* monoclinic ZrO2 [P21/c], zirconium interstitial, most stable geometry for each charge state: HSE06 (remark: a doubtful state; not checked against measurements) change in formation energy at a hydrostatic volume change of -1.5% (charge +4, Fermi level at the valence band top) 376 meV, change in formation energy at a hydrostatic volume change of +1.5% (charge +4, Fermi level at the valence band top) -462 meV, change in formation energy at -2% biaxial strain in the (001) plane (charge +4, Fermi level at the valence band top) 175 meV, change in formation energy at +2% biaxial strain in the (001) plane (charge +4, Fermi level at the valence band top) -491 meV, change in formation energy at -1% strain under uniaxial stress along [100] (charge +4, Fermi level at the valence band top) 15 meV, change in formation energy at +1% strain under uniaxial stress along [100] (charge +4, Fermi level at the valence band top) -33 meV
* Si(111), with one OH on each top Si atom, etch step (*Si)3Si(OH) + HCl(g) → (*Si)3SiCl + H2O(g) (HCl replacing OH), 1.15 nm² cell: r2SCAN+rVV10 (remark: the saddle covers only a later part of the step; so low a frequency is only rough) lower bound on the transition state's imaginary frequency 113 cm-1